DFT results

crystal & case & functional & remark & binding energy (positive if bound) relative to 2 separate atoms of interstitial H 4.7 Å into the amorphous InGaZnO4 (Fermi level at the CBM of amorphous InGaZnO4) [eV] \\
\hline
an O vacancy with added 2 H near the interface of amorphous Al2O3 on amorphous InGaZnO4 & 0.2 Å into the amorphous InGaZnO4 from interface 1 & HSE06 & one site in one model; a lower structure may be missing; includes a wider rearrangement of the stack; not checked against measurements & -0.98 \\